Within HSE06-D3//r2SCAN+rVV10, α-cristobalite SiO2(101) with 4.9 OCH3 per nm² and adsorbed HBr (coverage 0.61 per nm², reacted: split into CH3Br (with CH3 from the surface, unbound) and H (on O), 1 Br-H bond opened) (remark: not checked against measurements; other products may be lower) is found to have an energy change on reactive adsorption of the gas-phase molecule (negative if exothermic) of -0.82 eV.

Within HSE06-D3//r2SCAN+rVV10, SrO-terminated tetragonal SrTiO3(001), hydroxylated with 3.3 two-Sr-bridging OH and 3.3 lattice OH per nm², with SiH2Cl2 adsorbed (coverage 0.83 per nm², reacted: split into SiH2Cl (on O and Sr) and Cl (on Sr), 1 Si-Cl bond opened) (remark: not checked against measurements; the real surface's reconstruction is left out; the surface is metastable, as it has a lower form; other products may be lower) is found to have an energy change on reactive adsorption of the gas-phase molecule (negative if exothermic) of -2.87 eV.

Within ωB97M-V//r2SCAN+rVV10, SiH(NMe2)3 adsorbed on bare β-Si3N4(0001) (coverage 0.67 per nm², reacted: split into SiC6H18N3 (on N and Si) and H (on N), 1 C-H bond opened) (remark: not checked against measurements; the surface is metastable, as it has a lower form; other products may be lower) is found to have an energy change on reactive adsorption of the gas-phase molecule (negative if exothermic) of -6.75 eV.

Within r2SCAN+rVV10, SiH(NMe2)3 adsorbed on fluorinated rutile SnO2(110), with 4.7 terminal F and 4.7 bridging F per nm² (coverage 0.78 per nm², reacted: its Si on 1 F, rearranged, and in the adsorbate 1 Si-H bond opened and 1 N-H bond formed) (remark: not checked against measurements; electrons probably enter the slab's conduction band, so it's sensitive to the cell and method; depends on the slab's thickness; other products may be lower) is found to have an energy change on reactive adsorption of the gas-phase molecule (negative if exothermic) of -3.32 eV.

the clean (10-10) surface of ruthenium with adsorbed chlorotrimethylsilane (coverage 1.09 per nm², reacted: split into SiC2H6 (on Ru), CH3 (on Ru) and Cl (on Ru), 1 Si-C and 1 Si-Cl bonds opened) was studied in vdW-DF2 (remark: the same calculation in r2SCAN+rVV10 missed its lab check; other products may be lower), where its energy change on reactive adsorption of the gas-phase molecule (negative if exothermic) equals -1.17 eV.

Si2Cl6 on GaN(0001) terminated by a 3:1 mix of OH and H2O on the top Ga atoms (coverage 0.95 per nm², reacted: split into Si2O2H2Cl4 (with H2O2 from the surface, unbound) and 2 × Cl (on Ga), 2 Si-Cl bonds opened) was studied in rev-vdW-DF2//r2SCAN+rVV10 (remark: not checked against measurements; the slab has an unscreened polarization field; the surface is metastable, as it has a lower form; other products may be lower), where its energy change on reactive adsorption of the gas-phase molecule (negative if exothermic) equals -1.97 eV.

SiHCl3 adsorbed on hydroxylated hexagonal La2O3(0001) with 10.0 OH per nm² (coverage 0.83 per nm², reacted: split into SiHCl2 (on O) and Cl (on La), 1 Si-Cl bond opened) was studied in ωB97M-V//r2SCAN+rVV10 (remark: not checked against measurements; one of several forms of this termination; the surface is metastable, as it has a lower form; other products may be lower), where its energy change on reactive adsorption of the gas-phase molecule (negative if exothermic) equals -2.80 eV.

trisilylamine adsorbed on fluorinated anatase TiO2(101), with 5.2 terminal F and 5.2 bridging F per nm² (coverage 0.86 per nm², reacted: split into Si3NH7F (with F from the surface, on F) and H2 (unbound), 2 Si-H bonds opened and 1 H-H bond formed) was studied in rev-vdW-DF2//r2SCAN+rVV10 (remark: not checked against measurements; electrons probably enter the slab's conduction band, so it's sensitive to the cell and method; other products may be lower), where its energy change on reactive adsorption of the gas-phase molecule (negative if exothermic) equals -1.38 eV.

O3 on the bare nickel (100) surface (coverage 1.04 per nm², reacted: split into 3 × O (on Ni), 2 O-O bonds opened) was studied in vdW-DF2 (remark: the same calculation in r2SCAN+rVV10 missed its lab check; other products may be lower), where its energy change on reactive adsorption of the gas-phase molecule (negative if exothermic) equals -8.25 eV.

acetic acid adsorbed on fluorinated bixbyite Y2O3(111), with 9.3 F per nm² (coverage 0.52 per nm², reacted: split into C2H3O2 (on Y) and H (on O), 1 O-H bond opened) was studied in r2SCAN+rVV10 (remark: not checked against measurements; one of several forms of this termination; other products may be lower), where its energy change on reactive adsorption of the gas-phase molecule (negative if exothermic) equals -1.73 eV.

Within HSE06-D3//r2SCAN+rVV10, MoO2Cl2 on bare Si(111)-(2×2) featuring adatoms and rest atoms (coverage 0.65 per nm², reacted: split into MoO2Cl (on Si) and Cl (on Si), 1 Mo-Cl bond opened) (remark: the same calculation in r2SCAN+rVV10 missed its lab check; other products may be lower) is found to have an energy change on reactive adsorption of the gas-phase molecule (negative if exothermic) of -4.67 eV.

Within ωB97M-V//r2SCAN+rVV10, adsorbed SiBr4 on a bare monoclinic ZrO2 (-111) surface (coverage 0.75 per nm², reacted: split into SiBr3 (on O and Zr) and Br (on Zr), 1 Br-Si bond opened) (remark: not checked against measurements; other products may be lower) is found to have an energy change on reactive adsorption of the gas-phase molecule (negative if exothermic) of -3.34 eV.